First-principles data

PBE0-D3(BJ)/SMD//B3LYP-D4 predicts that aqueous ClO⁻ oxidation of the corner SiH-Si bond on an H-terminated Si10 cage representing Si(111) (stepwise oxidation mechanism, 3 additional explicit waters, etchant concentration 1 mol/L) (remark: this method missed its lab check; only the oxidant's O transfer was searched, and its Cl transfer may be much faster) has an overall free-energy barrier ΔG‡ (25 °C, largest climb from the reactants or any earlier minimum) of 52.6 kJ mol⁻¹ and a log10(k_Eyring/s⁻¹) per bond at 25 °C with 1 mol/L etchant of 3.6.
r2SCAN on HSE06 geometries predicts that Ti(Mg)-V(Mg) in MgO (magnesium monoxide) (charge -1, spin 1/2, about Cs symmetry, nucleus: O with 6 Mg at 2.08 to 2.14 Å, 4.69 Å from the atom with the most spin, mean of 2 alike) has a ¹⁷O nuclear quadrupole coupling e²Qq/h of 0.29 MHz and a spin density integrated over the atom's Voronoi cell of 0.001 electrons.